Computed values

According to r2SCAN+rVV10 on r2SCAN geometries, an extra La atom in hydrogenated amorphous silicon carbonitride (SiCN:H) with 39% H (charge 0, mean over cells' lowest sites) (remark: not checked against measurements; the glass is a bond-switching model) has an insertion energy relative to bulk La of -0.44 eV and a solution energy relative to a free La atom of -4.65 eV.
According to LAK on r2SCAN geometries, an In atom (bonded to 5 O; 2.77 Å from the defect) at an O vacancy holding one H (charge +1; as H on metal; the missing O was bonded to 1 In and 2 Zn; nearest metals Zn at 1.8 Å, In at 2.2 Å, Zn at 2.3 Å, In at 2.8 Å and Ga at 3.1 Å) in amorphous InGaZnO4 (cooled at 270 K/ps) (remark: such values missed their lab check, which had only other elements; a learned potential made the glass; includes a lasting rearrangement of the glass) has a ¹¹⁵In NQCC (C_Q) of 242 MHz.
According to optB88-vdW//r2SCAN+rVV10, the reaction Ru(chd)(CO)3 → Ru(chd)(CO)3* (between the inhibitors; Ru(chd)(CO)3 = tricarbonyl(1,3-cyclohexadiene)ruthenium) at a full inhibitor layer of 3-hexyne (bound by hexyne → C6H9* + ½ H2; 3.2 per nm²), less one molecule per cell, on clean (0001) surface of ruthenium (1.57 nm² cell) (remark: not checked against measurements; the inhibitors move aside, over an unknown barrier; the top may be a constrained point on the way into the layer) has a ΔE‡ relative to the separated reactants of -0.02 eV and a ΔE‡ (from the adsorbed state) of 0.69 eV.
At the transition-state theory on r2SCAN+rVV10 level, the reaction N-[C4H8O]* + RuCp2 → N-Ru(C5H5)* + [C4H8O]C5H5* (RuCp2 = bis(cyclopentadienyl)ruthenium) at a full inhibitor layer of butanal (bound by butanal → C4H8O*; 0.9 per nm²) on amorphous Si₃N₄ with surface densities of 4.3 NH₂ and 4.3 NH per nm² (1.16 nm² cell, gas at 10 Pa) (remark: not checked against measurements; a higher saddle may lie on the way; from a constrained structure, not a true saddle; its edge-sharing tetrahedra may be unusually reactive; one patch of a glass that a learned potential made; the slab has a lower form; with estimated vibrations) shows a log10 of the pre-exponential factor for the reaction from the adsorbed state in s⁻¹ at 250 °C of 11.8 and a log10(k/s⁻¹) from the adsorbed state at 250 °C of -26.2.
According to r2SCAN+rVV10//rev-vdW-DF2, the reaction Mo(C6H6)2* → Mo(C6H6)* + C6H6* on Mo(110) (remark: the same calculation in rev-vdW-DF2 missed its lab check; the path may rise further; only an estimate, as no saddle converged) has a transition-state energy relative to the adsorbed reactant of 0.07 eV and a transition-state energy referenced to the vapour-phase reactant of -2.21 eV.
At the r2SCAN meta-GGA level, interstitial H at the Lomer edge dislocation in Si in Fd-3m (Burgers vector 1/2⟨110⟩, line along ⟨110⟩, glide plane (001), core structure: 5/7 ring, one defect per 15.4 Å of line) (remark: this method missed its lab check; the crystal between the cell's cores is strongly sheared) shows a binding energy to the dislocation (positive = attractive) for a mid-gap Fermi level, charge state 0 at the core and +1 in the bulk of 0.83 eV, a defect–dislocation interaction energy at defect charge q = +1, with attraction counted as positive of 0.64 eV and a defect–dislocation interaction energy at defect charge q = 0, with attraction counted as positive of 1.06 eV.
According to optB88-vdW//r2SCAN+rVV10, the reaction Mo(MeCp)(CO)2(NO) → Mo(MeCp)(CO)(NO)* + CO (Mo(MeCp)(CO)2(NO) = dicarbonyl(methylcyclopentadienyl)(nitrosyl)molybdenum) on amorphous TiO₂ with 4.1×10¹⁴ OH/cm² (1.46 nm² cell) (remark: r2SCAN+rVV10 missed its lab check on barriers; one patch of a glass that a learned potential made) has a ΔE‡ (from the adsorbed state) of 1.42 eV and a ΔE‡ relative to the separated reactants of 0.30 eV.
According to scalar-relativistic MP2, an isolated system of one neutral fluorine atom and one neutral rhenium atom (lowest electronic state found, relative to the separate atoms) (remark: not checked against measurements; lacks spin-orbit coupling, which matters here) has an interaction potential at an internuclear distance of 0.8 Å of 163.9 eV, an interaction potential at an internuclear distance of 0.9 Å of 94.52 eV, an interaction potential at an internuclear distance of 1 Å of 54.72 eV, an interaction potential at an internuclear distance of 1.1 Å of 30.88 eV, an interaction potential at an internuclear distance of 1.2 Å of 16.41 eV and an interaction potential at an internuclear distance of 1.3 Å of 7.790 eV.
At the ωB97X-D3(BJ) level, the reactant complex of the gas-phase ligand exchange Al(CH3CH(CH3)O)(CH3)2 + AlCl3 → Al(CH3)2Cl + Al(CH3CH(CH3)O)Cl2 (singlet) shows an entropy relative to the separated reactants at 298 K and 1 bar of -201.6 J/(mol K), an aluminum–aluminum distance for the additional bond joining the two reactants of 2.78 angstrom, a Mayer bond index of the additional Al–Al bond between the reactant fragments of 0.15, a C–Al distance for the extra bond between the two reactants of 2.04 angstrom, a Mayer bond order of the extra carbon–aluminum bond connecting the two reactant fragments of 0.75 and a Hirshfeld charge of the first reactant fragment of 0.09 e.
According to rev-vdW-DF2, the band of the wag of CH2 bonded to C and N (mixed with the umbrella of CH3 bonded to C; 3 modes per cell) at the reacting site after the step O-H* + Hf(NEtMe)4 → O-Hf(NEtMe)3* + HNEtMe on Ge(100)-(2×1) with 0.5 ML OH and 0.5 ML H (one of each on every dimer, OH all on one side of the row) (1.3 nm² cell) (remark: not checked against measurements; the product may have lower forms) has an infrared band strength per cell for out-of-plane polarisation of 4.3 km/mol.
According to r2SCAN+rVV10, wurtzite Al0.75Sc0.25N with Ga on 8.33% of the cation sites (stress-free, one quasi-random Al32Sc12Ga4N48 cell) has an open-circuit LA velocity along c, vL^D of 9.09 km s⁻¹.
According to transition-state theory on rev-vdW-DF2//r2SCAN+rVV10, the reaction O-H* + HfCp2Cl2 → O-Hf(C5H5)2Cl* + HCl (HfCp2Cl2 = dichlorobis(cyclopentadienyl)hafnium) on Cu2O(100) with 5.6 bridging OH per nm² (a model of copper's native oxide) (1.43 nm² cell, gas at 10 Pa) (remark: this method missed its lab check on sticking probabilities) has a log10 of the net turnover frequency in s⁻¹ at 150 °C, neglecting competing reactions of 2.5, a log10 of the net turnover frequency in s⁻¹ at 250 °C, neglecting competing reactions of 1.7, a log10 of the net turnover frequency in s⁻¹ at 350 °C, neglecting competing reactions of 1.1 and a log10 of the net turnover frequency in s⁻¹ at 450 °C, neglecting competing reactions of 0.8.
According to G0W0@r2SCAN + r2SCAN+rVV10 relaxation energies, the Mo_B defect in h-boron nitride (remark: less sure for a partly filled d or f shell; a charge may not be stable; the host's gap may be too narrow; not converged with the cell's size; not checked against measurements) has a double acceptor level (2-/1-) above Ev of 5.68 eV.
According to DFT-LDA, the tetragonal (P42/nmc) phase of HfO₂ doped with Sb on 18.8% of cation sites, with 4.69% of the O sites vacant for charge compensation (stress-free, one quasi-random Hf26Sb6O61 cell) (remark: not checked against measurements; the tetragonal cell is distorted, and is tetragonal only on average) has a minimum pseudocubic lattice parameter of 5.066 angstrom, a pseudocubic lattice parameter bpc, with apc ≤ bpc ≤ cpc of 5.074 angstrom and a length of the longest pseudocubic cell edge of 5.145 angstrom.
According to r2SCAN with HSE06 band edges, the C_O defect in monoclinic hafnium oxide in P2₁/c (on the 4e site with 3 Hf + 1 O neighbours at a mean 2.19 Å) (remark: the host's gap may be too narrow) has a donor level (0/1+) above Ev of 2.88 eV, a donor level (0/1+) below Ec of 2.81 eV, an acceptor level (1-/0) above Ev of 3.14 eV, an acceptor level (1-/0) below Ec of 2.54 eV, a double acceptor level (2-/1-) above Ev of 3.56 eV and a double acceptor level (2-/1-) below Ec of 2.13 eV.
At the RPBE-D3//r2SCAN+rVV10 level, MeOH adsorbed on fluorinated wurtzite ZnO(10-10), with 11.9 F per nm² (coverage 0.75 per nm², intact) (remark: not checked against measurements; the surface is metastable, as it has a lower form) shows an electronic adsorption energy ΔE_ads, exothermic negative of -0.81 eV.